First-principles data

| Crystal | Space group | Case | Theory | Remark | Result |
|---|---|---|---|---|---|
| hexagonal Ti3Sn | - | point defect Na_Sn, 1 in 6 | r²SCAN+SOC | - | substitution energy E_sub 4.05 eV |
| La2AsTe | R-3m | - | r²SCAN+SOC | doubtful: it includes the strain energy of another functional's geometry | formation energy -1.91 eV/atom |
| Fe9Se8 | Fm-3m | - | DFT-HSE06 | doubtful | magnetic moment 1.36 μ_B/atom |
| Sr2Sc2O5 | C2/m | (110) surface, 7.7 Å film | DFT (LDA) | doubtful: it includes the strain energy of another functional's geometry | surface energy 1.17 J m-2 |
| AuCu | I4_1/amd | (101) surface, 10.3 Å film | EAM (force field) | - | surface energy 1.82 J m-2 |
| NbSn2Se5S | Cm | - | r²SCAN+D3(BJ)-ATM | - | formation energy -0.60 eV/atom |
| CrV2MoN4 | P3m1 | - | DFT-HSE06 | - | theoretical electronic band gap 0.00 eV |
| Sr2CaMoO6 | P21/c | Ta substituting for Mo, 1 in 4 | r²SCAN+D3(BJ)-ATM | - | total magnetic moment per cell 1 μ_B; maximum atom-resolved spin moment 0.194 μ_B |
| Si8C7Ge | Pmm2 | neutral point defect V_Si (site 3 of 6), 64-atom cell | DFT-r2SCAN | - | average DOS within approximately ±0.4 eV of the Fermi level 0.133 states/eV per atom |
| Sc3CF3 | R-3 | ultrathin sheet, 2 layers | r²SCAN+D3(BJ)-ATM | - | cleavage energy Ecl 0.41 J m-2 |
| CsCl2 | C2/m | (010) surface, 9.4 Å film | HSE03 | doubtful: it includes the strain energy of another functional's geometry | surface energy 0.22 J m-2 |
| SrCr2P2 | I4/mmm | La substituting for Sr, 1 in 5 | AM05 | doubtful: it includes the strain energy of another functional's geometry | substitution energy E_sub -0.66 eV |
| ScHfPt4Si2 | Amm2 | - | DFT-r2SCAN | - | average DOS within approximately ±0.4 eV of the Fermi level 0.306 states/eV per atom |
| Y2RuAgC | P4/mmm | point defect Pt_Ag, 1 in 6 | HISS | - | average DOS within approximately ±0.4 eV of the Fermi level 0.380 states/eV per atom |
| Cs2Na2Mg3CdSb4 | Cm | - | DFT-r2SCAN | - | average electron effective mass 0.20 m₀ |
| VWAl | P3m1 | (11-20) surface, 4.3 Å film | MS0 | - | vacuum work function 4.53 eV |